Calculated properties

compound  space group  system  functional  remark  result
Nd2TeS2 (0001)  P-3m1  terminated by S over Nd, from the bulk band edges  HSE06  4f levels left out  electron affinity (EA) 3.79 eV
IrBaSbO6 (0001)  P312  terminated by half a plane of Ba over 3 O  r2SCAN  -  computed Eg(surface) 0.34 eV
AgCd2GaS4  I-42m  Cd on Ag's site  HSE06  -  donor level (0/+) above Ev 2.07 eV; donor ionization energy (0/+) 0.03 eV
SnBeSb2 (101)  I-42d  terminated by Sb over Be, from the bulk band edges  HSE06  -  ionisation energy 4.92 eV